Computed values

With r2SCAN on r2SCAN+rVV10 geometries, we obtain for a surface O atom (bonded to H and Si, and to Al of the adsorbate; 3.3 Å below the adsorbate-free surface's top heavy atom) beside intact adsorbed AlMe2(OiPr) on α-cristobalite SiO2(101) with 2.4 OSiMe3 and 2.4 OH per nm² (coverage 0.61 per nm²) (remark: one of several forms of this termination) a Bader charge of O (ground state) of -1.53 e and a Bader charge of O (with the core hole, counting its charge) of -0.94 e.